1. Al₃In₄P₅Sb₂ [Cm, monoclinic]: GGA-PBEsol calculated maximum gap around the Fermi energy 0.490 eV, calculated energy of the lowest unoccupied state relative to the highest occupied state 0.490 eV
2. In₂PSb [P1̄, triclinic], substitutional Te impurity at the P site (6-fold site), 1 in 9: GGA-PBEsol density of states within about 0.4 eV of the Fermi energy 0.343 states/eV per atom